First-principles data

GeF4 in I-43m, at 3 GPa by rev-vdW-DF2 -> photon energy at which the absorption coefficient reaches 10 μm⁻¹ 5.516 eV, optical reflectivity at a wavelength of 589 nm 4.186 %, index of refraction n for 589 nm light 1.514, Im(ñ) at 589 nm 0.000, index of refraction n for 193 nm light 1.698, Im(ñ) at 193 nm 0.315
chalcopyrite CdGeP2 in I-42d by r²SCAN -> photon energy at which the absorption coefficient reaches 10 μm⁻¹ 2.108 eV, optical reflectivity at a wavelength of 589 nm 40.16 %, index of refraction n for 589 nm light 4.412, Im(ñ) at 589 nm 0.451, index of refraction n for 193 nm light 1.534, Im(ñ) at 193 nm 2.471 [observed: refractive index 3.15 (chalcopyrite, at 10600 nm)]
orthorhombic Sb$_2$Se$_3$ by r²SCAN -> photon energy at which the absorption coefficient reaches 10 μm⁻¹ 1.476 eV, optical reflectivity at a wavelength of 589 nm 49.53 %, index of refraction n for 589 nm light 5.140, Im(ñ) at 589 nm 1.743, index of refraction n for 193 nm light 1.098, Im(ñ) at 193 nm 1.739 [observed: refractive index 4.939 (at 800 nm, crystalline state, ellipsometry)]
orthorhombic Sb$_2$SeO$_6$ in Ccce by PBEsol -> photon energy at which the absorption coefficient reaches 10 μm⁻¹ 2.591 eV, optical reflectivity at a wavelength of 589 nm 24.94 %, index of refraction n for 589 nm light 2.995, Im(ñ) at 589 nm 0.013, index of refraction n for 193 nm light 1.872, Im(ñ) at 193 nm 1.850
cubic Xe in Im$\bar{3}$m, external pressure of 1.5 GPa by GW (G0W0@HSE06) -> photon energy at which the absorption coefficient reaches 10 μm⁻¹ 10.04 eV, optical reflectivity at a wavelength of 589 nm 4.861 %, index of refraction n for 589 nm light 1.566, Im(ñ) at 589 nm 0.000, index of refraction n for 193 nm light 1.694, Im(ñ) at 193 nm 0.000 [observed: Xe (solid, Fm-3m) at ambient pressure: refractive index 1.443 (at 546.1 nm, solid at the triple point)]
Cs2LiRhF6 in Fm-3m, on the lattice of Rb2LiRhF6 by r²SCAN -> photon energy at which the absorption coefficient reaches 10 μm⁻¹ 5.682 eV, optical reflectivity at a wavelength of 589 nm 7.656 %, index of refraction n for 589 nm light 1.765, Im(ñ) at 589 nm 0.000, index of refraction n for 193 nm light 2.693, Im(ñ) at 193 nm 0.304
stannite Cu2ZnSiS4 in I-42m, +1.6% biaxial strain in the (110) plane by r²SCAN -> photon energy at which the absorption coefficient reaches 10 μm⁻¹ 2.977 eV, optical reflectivity at a wavelength of 589 nm 23.77 %, index of refraction n for 589 nm light 2.900, Im(ñ) at 589 nm 0.084, index of refraction n for 193 nm light 2.498, Im(ñ) at 193 nm 1.476
trigonal Al$_3$B$_3$N$_3$SbP$_2$ in P31m, under biaxial strain of -0.75% in the (0001) plane by PBEsol -> photon energy at which the absorption coefficient reaches 10 μm⁻¹ 2.453 eV, optical reflectivity at a wavelength of 589 nm 29.72 %, index of refraction n for 589 nm light 3.392, Im(ñ) at 589 nm 0.129, index of refraction n for 193 nm light 2.683, Im(ñ) at 193 nm 1.936
BaNiCl6 in R-3m by r²SCAN -> photon energy at which the absorption coefficient reaches 10 μm⁻¹ 0.988 eV, index of refraction n for 589 nm light 1.702, index of refraction n for 193 nm light 1.945, Im(ñ) at 193 nm 0.061
Pb2CdSnS4 in Cmmm by r²SCAN -> photon energy at which the absorption coefficient reaches 10 μm⁻¹ 1.710 eV, optical reflectivity at a wavelength of 589 nm 44.93 %, index of refraction n for 589 nm light 4.643, Im(ñ) at 589 nm 1.373, index of refraction n for 193 nm light 1.085, Im(ñ) at 193 nm 1.681
Lu2Pt2O7 in Fd-3m by HSE06 -> photon energy at which the absorption coefficient reaches 10 μm⁻¹ 4.506 eV, optical reflectivity at a wavelength of 589 nm 17.77 %, index of refraction n for 589 nm light 2.457, Im(ñ) at 589 nm 0.000, index of refraction n for 193 nm light 1.836, Im(ñ) at 193 nm 1.491
SrGa2P2 in P63/mmc, on the lattice of SrAl2P2 by SCAN0 -> photon energy at which the absorption coefficient reaches 10 μm⁻¹ 3.208 eV, optical reflectivity at a wavelength of 589 nm 29.45 %, index of refraction n for 589 nm light 3.373, Im(ñ) at 589 nm 0.058, index of refraction n for 193 nm light 1.761, Im(ñ) at 193 nm 2.488
monoclinic ordered Sn$_{0.75}$Ge$_{0.25}$Te in P2/c by SCAN+rVV10 -> photon energy at which the absorption coefficient reaches 10 μm⁻¹ 0.594 eV, optical reflectivity at a wavelength of 589 nm 74.68 %, index of refraction n for 589 nm light 2.971, Im(ñ) at 589 nm 5.583, index of refraction n for 193 nm light 1.588, Im(ñ) at 193 nm 1.788
Pb2HgO2Cl2 in C2/m, +1.2% biaxial strain in the (010) plane by DSH -> photon energy at which the absorption coefficient reaches 10 μm⁻¹ 4.588 eV, optical reflectivity at a wavelength of 589 nm 13.75 %, index of refraction n for 589 nm light 2.179, Im(ñ) at 589 nm 0.000, index of refraction n for 193 nm light 2.573, Im(ñ) at 193 nm 1.356
hexagonal BiF$_3$ in P6$_3$/mmc, external pressure of 10 GPa by LDA -> photon energy at which the absorption coefficient reaches 10 μm⁻¹ 5.439 eV, optical reflectivity at a wavelength of 589 nm 12.43 %, index of refraction n for 589 nm light 2.089, Im(ñ) at 589 nm 0.000, index of refraction n for 193 nm light 2.513, Im(ñ) at 193 nm 1.221 [observed: BiF3 (phase not stated) at ambient pressure: refractive index 1.74 (at 589 nm)]
cubic TiRuFeGe in F$\bar{4}$3m by PBE0 -> photon energy at which the absorption coefficient reaches 10 μm⁻¹ 2.296 eV, optical reflectivity at a wavelength of 589 nm 44.94 %, index of refraction n for 589 nm light 5.064, Im(ñ) at 589 nm 0.114, index of refraction n for 193 nm light 2.333, Im(ñ) at 193 nm 3.503
monoclinic Pb$_2$SnZnS$_4$ in Pm by HSE06 -> photon energy at which the absorption coefficient reaches 10 μm⁻¹ 2.703 eV, optical reflectivity at a wavelength of 589 nm 23.44 %, index of refraction n for 589 nm light 2.877, Im(ñ) at 589 nm 0.000, index of refraction n for 193 nm light 1.765, Im(ñ) at 193 nm 1.978
trigonal K$_2$SrPbGe$_2$O$_7$ in P3 by MN12-SX -> photon energy at which the absorption coefficient reaches 10 μm⁻¹ 4.784 eV, optical reflectivity at a wavelength of 589 nm 8.129 %, index of refraction n for 589 nm light 1.798, Im(ñ) at 589 nm 0.000, index of refraction n for 193 nm light 1.894, Im(ñ) at 193 nm 0.622
monoclinic Pb$_3$MoO$_6$ in C2/m, (001) biaxial strain, ε$_∥$ = -3%, ε$_⊥$ = 0 by r²SCAN -> photon energy at which the absorption coefficient reaches 10 μm⁻¹ 2.128 eV, optical reflectivity at a wavelength of 589 nm 31.31 %, index of refraction n for 589 nm light 3.477, Im(ñ) at 589 nm 0.452, index of refraction n for 193 nm light 2.022, Im(ñ) at 193 nm 1.363
H2Ca2O3 in P-3m1, -0.8% uniaxial strain along [11-20] by HSE06 -> photon energy at which the absorption coefficient reaches 10 μm⁻¹ 6.694 eV, optical reflectivity at a wavelength of 589 nm 6.277 %, index of refraction n for 589 nm light 1.669, Im(ñ) at 589 nm 0.000, index of refraction n for 193 nm light 2.026, Im(ñ) at 193 nm 0.082
W3Se3S2Te in Cm by rev-vdW-DF2 -> photon energy at which the absorption coefficient reaches 10 μm⁻¹ 1.744 eV, optical reflectivity at a wavelength of 589 nm 44.17 %, index of refraction n for 589 nm light 4.748, Im(ñ) at 589 nm 0.989, index of refraction n for 193 nm light 1.774, Im(ñ) at 193 nm 2.376
tetragonal Ba$_2$CdSe$_2$F$_2$ in P$\bar{4}$m2 by Hartree-Fock -> photon energy at which the absorption coefficient reaches 10 μm⁻¹ 9.716 eV, optical reflectivity at a wavelength of 589 nm 6.855 %, index of refraction n for 589 nm light 1.709, Im(ñ) at 589 nm 0.000, index of refraction n for 193 nm light 1.847, Im(ñ) at 193 nm 0.000
Sr2HfPtO6 in Fm-3m, at 5 GPa by PBEsol -> photon energy at which the absorption coefficient reaches 10 μm⁻¹ 4.225 eV, optical reflectivity at a wavelength of 589 nm 16.25 %, index of refraction n for 589 nm light 2.351, Im(ñ) at 589 nm 0.001, index of refraction n for 193 nm light 2.842, Im(ñ) at 193 nm 1.486
orthorhombic LaCu$_2$BiO$_2$Te$_2$ in Cmm2 by HSE06 -> photon energy at which the absorption coefficient reaches 10 μm⁻¹ 2.134 eV, optical reflectivity at a wavelength of 589 nm 35.44 %, index of refraction n for 589 nm light 3.893, Im(ñ) at 589 nm 0.421, index of refraction n for 193 nm light 2.162, Im(ñ) at 193 nm 2.403
rhombohedral AgVO$_3$ in R$\bar{3}$ by r²SCANh -> photon energy at which the absorption coefficient reaches 10 μm⁻¹ 2.773 eV, optical reflectivity at a wavelength of 589 nm 25.07 %, index of refraction n for 589 nm light 3.006, Im(ñ) at 589 nm 0.000, index of refraction n for 193 nm light 1.710, Im(ñ) at 193 nm 1.383
InSnO3 in P-31m, -1.6% biaxial strain in the (0001) plane by HSE06 -> photon energy at which the absorption coefficient reaches 10 μm⁻¹ 3.774 eV, optical reflectivity at a wavelength of 589 nm 11.46 %, index of refraction n for 589 nm light 2.024, Im(ñ) at 589 nm 0.000, index of refraction n for 193 nm light 1.782, Im(ñ) at 193 nm 0.863
Mg3BN3 in P4/mmm, +2% biaxial strain in the (001) plane, other dimensions held by HSE06 -> photon energy at which the absorption coefficient reaches 10 μm⁻¹ 4.651 eV, optical reflectivity at a wavelength of 589 nm 12.33 %, index of refraction n for 589 nm light 2.082, Im(ñ) at 589 nm 0.033, index of refraction n for 193 nm light 2.370, Im(ñ) at 193 nm 0.504
rhombohedral Na$_3$Ag$_3$As$_2$ in R$\bar{3}$m by Hartree-Fock -> photon energy at which the absorption coefficient reaches 10 μm⁻¹ 6.037 eV, optical reflectivity at a wavelength of 589 nm 15.52 %, index of refraction n for 589 nm light 2.300, Im(ñ) at 589 nm 0.000, index of refraction n for 193 nm light 3.357, Im(ñ) at 193 nm 0.722
Hg3Zn2S5 in I-4m2, on the lattice of Cd3Zn2S5 by PBEsol -> photon energy at which the absorption coefficient reaches 10 μm⁻¹ 1.993 eV, optical reflectivity at a wavelength of 589 nm 27.85 %, index of refraction n for 589 nm light 3.130, Im(ñ) at 589 nm 0.545, index of refraction n for 193 nm light 2.105, Im(ñ) at 193 nm 1.686
stillwellite-type BaBPO$_5$ by LC-ωPBE -> photon energy at which the absorption coefficient reaches 10 μm⁻¹ 14.38 eV, optical reflectivity at a wavelength of 589 nm 3.855 %, index of refraction n for 589 nm light 1.489, Im(ñ) at 589 nm 0.000, index of refraction n for 193 nm light 1.528, Im(ñ) at 193 nm 0.000
rhombohedral BaAl$_2$TiO$_6$ in R$\bar{3}$, same cell size and shape as BaAl$_2$HfO$_6$ by DD-r²SCANH -> photon energy at which the absorption coefficient reaches 10 μm⁻¹ 6.208 eV, optical reflectivity at a wavelength of 589 nm 7.551 %, index of refraction n for 589 nm light 1.758, Im(ñ) at 589 nm 0.000, index of refraction n for 193 nm light 2.484, Im(ñ) at 193 nm 0.459
monoclinic ZrSe$_3$ in P2$_1$/m, (001) biaxial strain, ε$_∥$ = +3%, ε$_⊥$ = 0 by r²SCAN+D3(BJ) -> photon energy at which the absorption coefficient reaches 10 μm⁻¹ 1.917 eV, optical reflectivity at a wavelength of 589 nm 31.04 %, index of refraction n for 589 nm light 3.390, Im(ñ) at 589 nm 0.626, index of refraction n for 193 nm light 1.452, Im(ñ) at 193 nm 2.109